wurtzite AlN (P63mc), Zn on Al's site by r2SCAN => nearest-neighbour Zn–N distance, charge state 0 1.97 Å, Δr(Zn) from the lattice site, q = 0 0.06 Å
wurtzite gallium mononitride, interstitial Zn atom by r2SCAN => nearest-neighbour Zn–N distance, charge state +2 2.00 Å, nearest-neighbour Zn–N distance, charge state 0 1.98 Å
alpha-trisilicon tetranitride (P31c), interstitial Zn atom by HSE06 => nearest-neighbour Zn–N distance, charge state +1 2.15 Å, nearest-neighbour Zn–N distance, charge state 0 2.42 Å
orthorhombic Si2CN4 (silicon carbodiimide nitride) (Aea2), interstitial Zn atom by DD-RSH-CAM (remark: this charge state isn't settled) => nearest-neighbour Zn–N distance, charge state +2 2.07 Å, nearest-neighbour Zn–C distance, charge state 0 2.66 Å, nearest-neighbour Zn–C distance, charge state -2 1.95 Å, nearest-neighbour Zn–N distance, charge state -3 1.96 Å, nearest-neighbour Zn–C distance, charge state -4 1.97 Å